DFT results

Formula; Method; Density of states within about 0.2 eV of the Fermi energy [states/eV per atom]; Fermi-surface average of vF [10⁵ m/s]
fcc copper; DFT-LDA; 0.291; 10.98